Simulation summary

Q: What does r2SCAN ΔSCF on r2SCAN+rVV10 geometries give for an Al atom (bonded to F and 2 C, and to 2 Cu of the surface) of intact adsorbed AlMe2F on bare Cu(111) (coverage 1.14 per nm²) (remark: not checked against measurements)?
A: The core-level Al 2p3/2 binding-energy shift (relative to Al bonded to F and 2 C in gaseous AlMe2F, after adding the adsorbate-free surface's work function) is -3.09 eV, the initial-state part of the Al 2p3/2 shift (relative to Al bonded to F and 2 C in gaseous AlMe2F, after adding the adsorbate-free surface's work function) is -0.01 eV and the final-state (screening) part of the Al 2p3/2 shift (relative to Al bonded to F and 2 C in gaseous AlMe2F, after adding the adsorbate-free surface's work function) is -3.08 eV.

Q: What does PBEsol ΔSCF on r2SCAN+rVV10 geometries give for a surface Al atom (bonded to 3 O, and to O of the adsorbate; 0.4 Å above the adsorbate-free surface's top heavy atom) beside reacted HCOOH (split into CHO2 (on Al) and H (on O)) on clean α-Al2O3(0001) (adsorbed at a surface density of 0.73 × 10¹⁴ per cm²) (remark: other products may be lower)?
A: The Al 2p3/2 core-level shift with respect to the substrate line is -0.46 eV.